Simulation summary

HSE12 gives a (100) slab of RhPt5 (Cmmm, No. 65) (3.9-Å-thick slab) a theoretical electronic band gap of 0.00 eV.
HSE06 gives Fe2Pd8Ag (C2/m, No. 12) a theoretical electronic band gap of 0.00 eV.
HSEsol predicts that a (100) slab of YAuCuSi2 (I-4m2, No. 119) (8.1-Å-thick slab) has a theoretical electronic band gap of 0.00 eV.
HSE06 predicts that a (001) slab of Pt3Sn4 (C2/m, No. 12) (16.2-Å-thick slab) has a theoretical electronic band gap of 0.00 eV.
HSE06 predicts that a (11-20) slab of KCuTe (P63/mmc, No. 194) (11.0-Å-thick slab) has a theoretical electronic band gap of 2.19 eV.
PBEsol+U+SOC gives CsGdTe4 (P4/nbm, No. 125) a theoretical electronic band gap of 0.00 eV.
HSE06 gives a (11-20) slab of SrAu6Ge (R-3m, No. 166) (17.1-Å-thick slab) a theoretical electronic band gap of 0.00 eV.
HSE06 gives a (100) slab of PbSn4S5 (I4, No. 79) (13.7-Å-thick slab) (remark: doubtful: the cells may differ in a second way, such as a distortion that only some of them made, so their differences needn't come from the stated change) a theoretical electronic band gap of 1.24 eV.
PBEsol gives a (11-20) slab of MgBiO3 (R-3, No. 148) (11.1-Å-thick slab) a theoretical electronic band gap of 0.99 eV.
BEEF-vdW gives a (110) slab of In3Se2S2 (C2/m, No. 12) (3.7-Å-thick slab) a theoretical electronic band gap of 0.00 eV.
HSE06 gives the (10-11) surface of Pt2Au3 (R-3m) (9.8 Å film) a theoretical electronic band gap of 0.00 eV.
DD-r2SCANH gives Sr4SnSiO8 (F222, No. 22) a theoretical electronic band gap of 5.87 eV.